Simulation summary

HISS gives N substituting for O near the interface of Al₂O₃ on Al₀.₂₅Ga₀.₇₅N(0001) (1.7 Å from the N-face Al₀.₂₅Ga₀.₇₅N (0001̄) interface (interface 2) into the amorphous Al₂O₃, bonded to 3 Al) (remark: one site in one model; a metastable level in HSE06; includes a wider rearrangement of the stack; not converged with the cell's size; the same calculation in HSE06 missed its lab check) a thermodynamic charge transition level ε(+2/+1) referenced to the Al₀.₂₅Ga₀.₇₅N valence band maximum of 1.55 eV.
DFT (r2SCAN) gives an O vacancy close to the SiO₂/Al₀.₂₅Ga₀.₇₅N interface for the two polar orientations of Al₀.₂₅Ga₀.₇₅N (4.1 Å from the N-face Al₀.₂₅Ga₀.₇₅N (0001̄) interface (interface 2) into the amorphous SiO₂, bonded to 2 Si) (remark: one site in one model; the same calculation in HSE06 missed its lab check) a thermodynamic charge transition level ε(+2/0) referenced to the Al₀.₂₅Ga₀.₇₅N valence band maximum of 0.53 eV.